| Compound | Case | Method | Remark | DOS(E_F) of cation plane 13 [per eV per cation] | DOS(E_F) of cation plane 14 [per eV per cation] | DOS(E_F) of cation plane 15 [per eV per cation] | DOS(E_F) of cation plane 16 [per eV per cation] | DOS(E_F) of cation plane 17 [per eV per cation] |
|---|---|---|---|---|---|---|---|---|
| P4mm PbTiO3(001) ferroelectric capacitor with RuO2-terminated SrRuO3(001) top and bottom electrodes in short circuit | 17 cation planes thick, ending in PbO, cubic perovskite SrRuO3 strained to fit the film, abrupt single-domain model, with La in place of all the outermost cations at its top interface, polarized away from the top interface, planes counted from the interface that the polarization points away from | r²SCAN+rVV10 | not checked against measurements | 9.5e-05 | 0.0067 | 0.0032 | 0.044 | 0.12 |